Task: estimate the GGA-PBEsol result for the (010) Mg2MnGaN4 surface (Pmn21) (11.4 Å film).
Answer: surface energy per unit area 1.28 J m-2

Task: estimate the HSEsol result for CaGaI3 (C2/m).
Answer: theoretical VBM–CBM gap 3.64 eV

Task: estimate the HSE result for the (10-10) Sc3Pd2Ni surface (P-3m1) (11.8 Å film) (remark: doubtful: it includes the strain energy of another functional's geometry).
Answer: surface energy per unit area 1.44 J m-2

Task: estimate the GGA-PBEsol result for bismuth on the silicon site in trimanganese silicide (P4/mmm) (1 in 8) (remark: doubtful).
Answer: unit-cell edge length a 3.978 angstrom, c 2.822 angstrom, average bond length at the dopant site (8 nearest neighbors) 2.546 angstrom and ΔV/V (per-atom volumes) 4.805 %

Q: What does LAK give for the (010) SnGe2SeTe2 surface (Cm) (6.3 Å film) (remark: doubtful: the k-mesh, or the interpolation on it, may be too coarse)?
A: The theoretical minimum vertical band gap is 0.499 eV.

Task: estimate the PET-OMat-S (machine-learned potential) result for the (100) ScMnRuSi2 surface (I-4m2) (5.8 Å film).
Answer: surface energy per unit area 2.06 J m-2

Q: What does r²SCAN+rVV10 give for the (010) surface of HfCoSi (Pnma) (5.7 Å film)?
A: The theoretical VBM–CBM gap is 0.00 eV.

Q: What does HSE give for Sn substituting for Cu (site 1 of 2) in Cu3PSe4 (Pmn21) (1 in 12)?
A: The substitution energy E_sub is 1.75 eV.

Task: estimate the PET-OMat-S (machine-learned potential) result for the (11-20) cadmium sulfide surface (R3m) (6.2 Å film).
Answer: surface energy per unit area 0.35 J m-2

Task: estimate the r²SCAN result for neutral magnesium on the niobium site (site 1 of 2) in MgZrNb2O8 (C2) (24-atom cell).
Answer: theoretical widest DOS gap near the Fermi level EF 2.417 eV and theoretical E_LUMO − E_HOMO 0.000 eV

Q: What does r²SCAN+SOC give for silicon on the germanium site in SrPt4Ge12 (Im-3) (8.33% Si)?
A: The electronic density of states near the Fermi level (within about 0.4 eV) is 0.445 states/eV per atom.

Task: estimate the BEEF-vdW result for a neutral Pt vacancy in Sc3PtC (Imma) (30-atom cell, from the pure elements) (remark: doubtful: it includes the strain energy of another functional's geometry).
Answer: ΔEf 3.24 eV

Task: estimate the PBEsol+DMFT result for manganese on the scandium site in Sc6MoO12 (R-3) (1 in 18).
Answer: largest screened d-shell local moment in the paramagnetic phase 3.898 Bohr magnetons and max. instantaneous d moment 3.983 Bohr magnetons

Task: estimate the GGA-PBEsol result for the (110) surface of PdCrO4 (I41md) (6.7 Å film).
Answer: surface energy per unit area 0.50 J m-2

Task: estimate the SevenNet-0 (machine-learned potential) result for ordered CsTiTe1.5Se0.5 (P1).
Answer: GH 3.01 GPa, VRH-averaged elastic modulus E 8.27 GPa, ω_max(Γ) of the simulation cell 270.2 1/cm, enthalpy of mixing ΔH_mix from the C2/c end members CsTiTe2 and CsTiSe2 5.777 meV atom⁻¹, Hill-averaged Poisson ratio 0.372 and polycrystalline P-wave velocity 1.914 km s⁻¹

Task: estimate the HSE12s result for the (10-10) Hf2Zr7 surface (P-62m) (22.4 Å film).
Answer: theoretical VBM–CBM gap 0.00 eV

Task: estimate the r²SCAN result for a (100) thin film of BaMnCoP2 (about 8 Å thick, with Ti for the outermost Mn) (remark: doubtful).
Answer: work function 3.73 eV

Task: estimate the GGA-PBEsol result for Y8Zn2In (C2/m).
Answer: bulk modulus K 51 GPa

Task: estimate the SG4 result for B substituting for C (site 3 of 3) in Zr8C4O3 (C2/m) (1 in 8).
Answer: electronic density of states near the Fermi level (within about 0.4 eV) 0.334 states/eV per atom

Task: estimate the LDA result for a two-dimensional crystal of MoVSeTe3 (C2/m) (2 layers).
Answer: electronic density of states near the Fermi level (within about 0.2 eV) 0.713 states/eV per atom

Q: What does r²SCAN give for a neutral magnesium vacancy in Ca6MgGa (I4/mmm) (32-atom cell)?
A: The electronic density of states near the Fermi level (within about 0.4 eV) is 0.840 states/eV per atom.

Q: What does r²SCAN give for RbICl (Cmcm)?
A: The volume is 45.0 Å^3/atom.

Q: What does r²SCAN+D3(BJ)-ATM give for a neutral yttrium vacancy in YMo2Si2C (P4/mmm) (48-atom cell, from the pure elements)?
A: The ΔEf is 4.90 eV.

Q: What does HSE give for the (101) Ru2ZnO6 surface (P42/mnm) (8.1 Å film) (remark: doubtful: it includes the strain energy of another functional's geometry)?
A: The surface energy per unit area is 0.57 J m-2.

Task: estimate the HISS result for the (010) Ba2TiS3Se surface (Immm) (12.2 Å film).
Answer: IP 5.14 eV

Task: estimate the r²SCAN result for MgNi2P2 (I4/mmm).
Answer: volume 13.1 Å^3/atom

Task: estimate the GGA-PBEsol result for the (110) MgYCu2 surface (Fm-3m) (7.0 Å film) (remark: doubtful).
Answer: electronic density of states near the Fermi level (within about 0.2 eV) 0.637 states/eV per atom

Q: What does r²SCAN give for the (010) surface of TlInF3 (C2/m) (6.5 Å film)?
A: The surface energy per unit area is 0.33 J m-2.

Q: What does GGA-PBEsol give for Ca2AgAu3Ge2S4Se4 (P2) (remark: doubtful: it relaxed to a cell whose proportions differ from the given one's by over 8%)?
A: The hole effective mass (harmonic mean over directions) is 0.514 m0 and the enthalpy of mixing ΔH_mix from the C2 end members CaAu2GeS2Se2 and CaAg2GeS2Se2 is 4.682 meV atom⁻¹.

Task: estimate the HSE result for CsK2InBr4 (I4/mmm).
Answer: theoretical VBM–CBM gap 3.46 eV

Q: What does HSE give for nickel on the tin site in chalcopyrite cadmium tin arsenide (1 in 8)?
A: The theoretical E_LUMO − E_HOMO is 0.000 eV.

Task: estimate the GGA-PBEsol result for the (0001) BiAs3 surface (R-3m) (7.3 Å film).
Answer: mean nearest-neighbour distance 2.598 angstrom, z_max − z_min of the slab's atomic positions 5.126 angstrom and shortest interatomic contact 2.519 angstrom